Calculated properties

Within r2SCAN+rVV10 with HSE06 band edges, Fm-3m PbSe(110) on Pnma SrTa2O6(001) is found to have a VBO (PbSe relative to SrTa2O6) of 3.45 eV.
Within r2SCAN+rVV10 with HSE06 band edges, SiO2(110) (I-42d) with a Ni2Si(100) overlayer (remark: this method failed a lab check: a barrier's change between two metals on one substrate) is found to have an electron barrier height of 3.68 eV and a hole barrier height of 4.15 eV.
Within r2SCAN+rVV10 with HSE06 band edges, Bi2Se3(0001)/ZnSe(111)A is found to have a VBO (Bi2Se3 relative to ZnSe) of -0.71 eV.
YPt3 on β-Ga2O3(001) was studied in DFT (r2SCAN), where its areal energy density of the interface equals -0.09 J/m².
Ru(0001) on Ca-terminated CaZrO3(010) was studied in r2SCAN+rVV10, where its interfacial distance equals 2.31 Å.
Within r2SCAN+rVV10 with HSE06 band edges, TiAl(101) on MgF2(100) (rutile structure) is found to have an electron barrier height of 2.22 eV.
Within DFT (r2SCAN), the copper interstitial at the interface between In0.25Ga0.75As and the GaAs(001) substrate (1.56·10¹⁴ at./cm²) is found to have an impurity segregation energy (interface minus bulk GaAs) of -0.13 eV, an impurity segregation energy (interface minus bulk In0.25Ga0.75As) of 0.11 eV and a partitioning energy (bulk In0.25Ga0.75As minus bulk GaAs) of -0.24 eV.
Within r2SCAN+rVV10, P63/mcm Hf5Si3(0001) on P6/mmm YSi2(11-20) is found to have a W_sep of 2.99 J/m², a closest atomic contact across the interface of 2.38 Å and a contact potential difference Φ(Hf5Si3) − Φ(YSi2) of -0.60 eV.
Within r2SCAN+rVV10 with HSE06 band edges, InSe(0001) (P6_3/mmc)/Ba3P2O8(0001) is found to have a VBO (InSe relative to Ba3P2O8) of -0.02 eV and a CBO (InSe relative to Ba3P2O8) of -5.96 eV.
the ZnS1−xTex (x = 0.8125)/AlAs1−xSbx (x = 0.4375) interface, (110) orientation, at the in-plane lattice constant of InP was studied in HSE06 + SOC (remark: this method failed a lab check: barrier for electrons), where its CBO (AlAs0.5625Sb0.4375 relative to ZnS0.1875Te0.8125) equals -0.145 eV.
Within r2SCAN+rVV10 with HSE06 band edges, ScAuSn(100)/Ca4P2O(001) is found to have a VBO (ScAuSn relative to Ca4P2O) of 2.14 eV and a CBO (ScAuSn relative to Ca4P2O) of 0.26 eV.
I4/mcm Hf2Ge(211) on P63/mmc BaNiO3(11-20) was studied in r2SCAN+rVV10, where its closest atomic contact across the interface equals 1.85 Å and its interface dipole (ID) equals -0.06 eV.
the 4H-SiC(000-1)–Ta2Co interface was studied in DFT (r2SCAN), where its areal energy density of the interface equals 1.65 J/m².
Pt(111) on Ta2O5(111) was studied in r2SCAN+rVV10, where its interfacial distance equals 1.95 Å.
Within r2SCAN+rVV10, a Ti2O(0001)/HfS2(0001) junction (remark: this method failed a lab check: work of separation) is found to have a W_sep of 2.65 J/m².
Within r2SCAN with HSE06 band edges, the Si(111)–Er5Si3 interface, with interfacial In (remark: this method failed its lab check; 4f levels left out) is found to have an electron barrier height of 0.43 eV and a hole barrier height of 0.69 eV.